With DSH, we obtain for TiSc₂CaO₆ [R3̄] (in the CaSc₂HfO₆ lattice) a calculated smallest direct gap of 6.853 eV.

Calculations on ordered SnS₀.₅Se₀.₅ [I4₁/amd] (pressure: 2 GPa) with HSE06 hybrid DFT yield a lowest optical phonon at the zone centre (negative if imaginary) of -77.10 cm⁻¹.

With r2SCAN meta-GGA, we obtain for ordered Zr₀.₅Ti₀.₅AuAl [C2/m] (remark: doubtful: the cell and its end members may not have kept one structure) an energy of mixing from TiAuAl and ZrAuAl in the P63/mmc structure of -0.769 meV/atom.

Calculations on Sr2NBr [R3m] (on the lattice of Ca2NBr) with DFT (PBEsol) yield a calculated band gap of 1.70 eV.